[PBE] InO3Sc in P6_3/mmc: crystal density = 5.214 g/cc, average distance from each atom to its closest neighbor = 2.106 Å, a = 3.466 Å, c-axis length = 12.72 Å, average distance from the Sc site to its 5 nearest neighbors = 2.055 Å
[LAK] InN6Sc5 in Cmmm: effective mass of electrons = 0.33 m0